{"compound": "interstitial F in a TiN(001)/m-HfO2(010)/TiN(001) stack with an excess of 3.7 O per nm²", "system": "2.6 angstrom from the electrode's outer atomic plane at interface no. 1, 9.4×10¹³ per square centimetre", "method": "r²SCAN", "remark": "one site in one model", "number of electrons transferred from the defect to the electrode (Bader)": -0.39, "closest-neighbor bond length of the F atom, to Hf [Å]": 2.02, "fluorine Bader charge [e]": -0.77}
{"compound": "O interstitial in an electrode/dielectric/electrode stack of (010)-oriented monoclinic ZrO2 between TiN(001)", "system": "2.1 angstrom from the electrode's outer atomic plane at interface no. 2, 9.2×10¹³ per square centimetre", "method": "PBEsol", "remark": "one site in one model; the defect moves or rebonds away from this site", "number of electrons transferred from the defect to the electrode (Bader)": -0.61, "oxygen Bader charge [e]": -1.31}
{"compound": "interstitial H in a heterostructure of amorphous SiO2 between TiN(001) electrodes carrying 1.7 extra O per square nanometre", "system": "2.0 angstrom from the electrode's outer atomic plane at interface no. 1, 8.6×10¹³ per square centimetre", "method": "PBEsol", "remark": "one site in one model", "number of electrons transferred from the defect to the electrode (Bader)": -0.63, "hydrogen Bader charge [e]": -0.63}
{"compound": "interstitial F in an amorphous HfO2 stack with W(110) electrodes on both sides and 6.2 extra O per nm²", "system": "2.2 angstrom from the electrode's outer atomic plane at interface no. 1, 8.8×10¹³ per square centimetre", "method": "PBEsol", "remark": "one site in one model", "number of electrons transferred from the defect to the electrode (Bader)": -0.48, "fluorine Bader charge [e]": -0.75}
{"compound": "interstitial H in a stack of amorphous HfO2 and amorphous SiO2 between TiN(001) electrodes with 1.7 more O per nm²", "system": "1.0 Å from the electrode's outer plane at interface 1 (with the amorphous HfO2), 8.6×10¹³ per cm²", "method": "PBEsol", "remark": "one site in one model", "number of electrons transferred from the defect to the electrode (Bader)": 0.37, "hydrogen Bader charge [e]": 0.43}
{"compound": "aluminum incorporated in place of zirconium in an orthorhombic Hf0.5Zr0.5O2 thin-film stack contacted on both sides by TiN(111)", "system": "distance 2.8 Å to the electrode's outermost atomic plane, interface 1, bonds to 6 O, 6.3×10¹³ cm⁻²", "method": "r²SCAN", "remark": "one site in one model", "number of electrons transferred from the defect to the electrode (Bader)": -0.34, "closest-neighbor bond length of the Al atom, to O [Å]": 1.83, "aluminum Bader charge [e]": 1.58}
{"compound": "interstitial F in an amorphous SiO2 stack with Ru(0001) electrodes on both sides and 1.1 extra O per nm²", "system": "site 8.2 Å from the electrode's outer plane (interface 1, in a-SiO2), 10.5×10¹³ /cm²", "method": "LAK", "remark": "one site in one model; includes another atom's leaving its site", "number of electrons transferred from the defect to the electrode (Bader)": -0.37, "fluorine Bader charge [e]": -0.88}
{"compound": "interstitial N in a stack of monoclinic HfO2(010) between Mo(110) electrodes with 5.6 more O per nm²", "system": "1.2 angstrom from the electrode's outer atomic plane at interface no. 1, 9.4×10¹³ per square centimetre", "method": "LAK", "remark": "one site in one model; includes another atom's leaving its site", "number of electrons transferred from the defect to the electrode (Bader)": -1.38, "nitrogen Bader charge [e]": -1.54}
{"compound": "C on O's site in a stack of amorphous Al2O3 between Mo(110) electrodes", "system": "7.9 Å from the electrode's outer plane at interface 1, in the amorphous Al2O3, at a site bonded to 3 Al, 8.9×10¹³ per cm²", "method": "LAK", "remark": "one site in one model; includes another atom's leaving its site; unstable Bader basins", "number of electrons transferred from the defect to the electrode (Bader)": -0.02, "carbon Bader charge [e]": -1.85}
{"compound": "Cl on O's site in a stack of amorphous HfO2 between TaN(001) electrodes", "system": "2.0 Å from the electrode's outer plane at interface 1, at a site bonded to 3 Hf + 1 Ta, 8.0×10¹³ per cm²", "method": "HSE06", "remark": "one site in one model", "number of electrons transferred from the defect to the electrode (Bader)": 0.36, "chlorine Bader charge [e]": -0.73}
{"compound": "N_O defect in an MIM stack of orthorhombic Hf0.5Zr0.5O2 between W(001) electrodes", "system": "N = 7.5×10¹³ cm⁻², 1.8 Å from the electrode's outermost plane at interface 2, site with 1 W and 2 Zr bonds", "method": "HSE06", "remark": "one site in one model", "number of electrons transferred from the defect to the electrode (Bader)": -0.22, "nitrogen Bader charge [e]": -1.57}
{"compound": "interstitial O in a stack of amorphous HfO2 sandwiched between Ti3AlC(001) electrodes", "system": "1.8 angstrom from the electrode's outer atomic plane at interface no. 2, 7.2×10¹³ per square centimetre", "method": "r²SCAN", "remark": "one site in one model", "number of electrons transferred from the defect to the electrode (Bader)": -0.91, "closest-neighbor bond length of the O atom, to Al [Å]": 1.82, "oxygen Bader charge [e]": -1.53}
{"compound": "La on Si's site in a stack of amorphous SiO2 between W(110) electrodes with 1.8 more O per nm²", "system": "within the amorphous SiO2 layer, d = 9.5 Å from the electrode's outermost plane, interface 1, 4 O neighbours, 8.8×10¹³ cm^-2", "method": "LAK", "remark": "one site in one model; unstable Bader basins", "number of electrons transferred from the defect to the electrode (Bader)": -0.40, "lanthanum Bader charge [e]": 2.22}
{"compound": "C_O point defect in a-HfO2 sandwiched by Pt(111) contacts", "system": "N = 9.9×10¹³ cm⁻², 1.2 Å from the electrode's outermost plane at interface 1, site with 2 Hf and 1 Pt bonds", "method": "r²SCAN", "remark": "one site in one model; the defect moves or rebonds away from this site; includes another atom's leaving its site", "number of electrons transferred from the defect to the electrode (Bader)": 1.37, "closest-neighbor bond length of the C atom, to O [Å]": 1.27, "carbon Bader charge [e]": 0.61}
{"compound": "O interstitial in an Ru(0001)/amorphous HfO2/Ru(0001) stack", "system": "2.2 angstrom from the electrode's outer atomic plane at interface no. 1, 10.5×10¹³ per square centimetre", "method": "r²SCAN", "remark": "one site in one model", "number of electrons transferred from the defect to the electrode (Bader)": -0.93, "closest-neighbor bond length of the O atom, to Hf [Å]": 2.04, "oxygen Bader charge [e]": -1.30}
{"compound": "H on O's site in a stack of amorphous Al2O3 between W(110) electrodes with 6.2 more O per nm²", "system": "1.5 Å from the electrode's outer plane at interface 1, at a site bonded to 1 Al + 3 W, 8.8×10¹³ per cm²", "method": "LAK", "remark": "one site in one model; the defect moves or rebonds away from this site; unstable Bader basins", "number of electrons transferred from the defect to the electrode (Bader)": 0.65, "hydrogen Bader charge [e]": -0.65}
{"compound": "interstitial H in a heterostructure of amorphous SiO2 between TaN(001) electrodes carrying 4.0 extra O per square nanometre", "system": "site 8.2 Å from the electrode's outer plane (interface 1, in a-SiO2), 8.0×10¹³ /cm²", "method": "HSE06", "remark": "one site in one model", "number of electrons transferred from the defect to the electrode (Bader)": -0.64, "closest-neighbor bond length of the H atom, to Si [Å]": 1.47, "hydrogen Bader charge [e]": -0.68}
{"compound": "Mg_Al point defect in a-Al2O3 sandwiched by Ru(0001) contacts", "system": "N = 10.5×10¹³ cm⁻², 2.4 Å from the electrode's outermost plane at interface 1, site with 3 O and 2 Ru bonds", "method": "PBEsol", "remark": "one site in one model", "number of electrons transferred from the defect to the electrode (Bader)": -0.32, "magnesium Bader charge [e]": 1.66}
{"compound": "interstitial F in a stack of amorphous Al2O3 between TaN(001) electrodes with 4.8 more O per nm²", "system": "2.0 Å from the electrode's outer plane at interface 1, 8.0×10¹³ per cm²", "method": "r²SCAN", "remark": "one site in one model", "number of electrons transferred from the defect to the electrode (Bader)": -0.65, "closest-neighbor bond length of the F atom, to Al [Å]": 1.71, "fluorine Bader charge [e]": -0.87}
{"compound": "an O vacancy in a stack of amorphous Al2O3 between TiN(001) electrodes with 5.2 more O per nm²", "system": "2.1 Å from the electrode's outer plane at interface 2, at a site bonded to 1 Al + 1 Ti, 8.6×10¹³ per cm²", "method": "LAK", "remark": "one site in one model", "number of electrons transferred from the defect to the electrode (Bader)": 0.79}